First-principles data

A (11$\bar{2}$0) surface slab of barium gold germanide (BaAuGe) (about 9 Å thick (on the ordered crystal's own axes), with Ca for the outermost Ba) was studied in TM, where its density of states within about 0.2 eV of the Fermi level equals 0.833 states/eV per atom.
A (10$\bar{1}$0) slab of yttrium gallium antimonide (Y$_6$GaSb$_2$) in No. 189 (14.1 Å film) was studied in PBEsol, where its density of states within about 0.2 eV of the Fermi level equals 1.304 states/eV per atom.
Within HSE06, a (11$\bar{2}$0) slab of zirconium titanium carbide (ZrTiC$_2$) in No. 166 (9.5 Å film) is found to have a density of states within about 0.2 eV of the Fermi level of 0.153 states/eV per atom.
The (010) surface of MnCoB2 in Pmc21 (11.9 Å film) was studied in PBEsol, where its density of states within about 0.2 eV of the Fermi level equals 0.679 states/eV per atom, its spin polarisation near the Fermi level equals -49.61 % and its largest spin moment on one atom equals 2.781 μB.
A sheet of KOsOBr4 in C2/m (1 layer) was studied in vdW-DF-cx (remark: doubtful), where its density of states within about 0.2 eV of the Fermi level equals 1.143 states/eV per atom and its largest spin moment on one atom equals 0.000 μB.
A (101) slab of Mg-Au-Ag compound Mg$_2$Au$_2$Ag in No. 127 (11.9 Å film) was studied in r2SCAN+SOC, where its density of states within about 0.2 eV of the Fermi level equals 0.314 states/eV per atom.
A (11$\bar{2}$0) slab of lutetium lanthanum oxide (LuLaO$_2$) in No. 166 (5.1 Å film) was studied in r2SCAN, where its density of states within about 0.2 eV of the Fermi level equals 0.493 states/eV per atom.
the Mg-Ag-Ga compound Mg$_4$AgGa$_5$ in No. 123 was studied in LDA (remark: doubtful), where its density of states within about 0.2 eV of the Fermi level equals 0.318 states/eV per atom.
A (100) slab of Ba-Pt-Ni-Al compound BaPtNiAl$_5$ in No. 44 (8.2 Å film) was studied in PBEsol, where its density of states within about 0.2 eV of the Fermi level equals 0.597 states/eV per atom.
Within PBEsol, a (110) slab of Mo-Ir compound MoIr in No. 123 (9.7 Å film) is found to have a density of states within about 0.2 eV of the Fermi level of 0.973 states/eV per atom.
The (100) surface of BaMnPF in P4/nmm (3.9 Å film) was studied in r2SCAN, where its density of states within about 0.2 eV of the Fermi level equals 0.232 states/eV per atom, its spin polarisation near the Fermi level equals -12.67 % and its largest spin moment on one atom equals 3.634 μB.
Within r2SCAN, the (11-20) surface of Ti4CP2N in P-3m1 (4.7 Å film) is found to have a density of states within about 0.2 eV of the Fermi level of 0.461 states/eV per atom.
Within TM, a (110) slab of Ca-Mg compound Ca$_4$Mg in No. 87 (6.8 Å film) is found to have a density of states within about 0.2 eV of the Fermi level of 1.311 states/eV per atom.
A (001) slab of Mg-Y compound MgY$_2$ in No. 63 (13.5 Å film) was studied in r2SCAN, where its density of states within about 0.2 eV of the Fermi level equals 1.283 states/eV per atom.
Within BLYP, the W-Ru-Zn compound WRu$_2$Zn in No. 225 is found to have a density of states within about 0.2 eV of the Fermi level of 0.170 states/eV per atom and a mean Fermi velocity of 4.784 10⁵ m/s.
Within PBEsol+D3(BJ), the (100) surface of AgCu2Al in Pmmn (12.9 Å film) is found to have a density of states within about 0.2 eV of the Fermi level of 0.391 states/eV per atom.